First-principles data

According to TM, Mg$_2$AgAu$_4$ [I4/mmm] has an atomic volume of 18 Å³ per atom.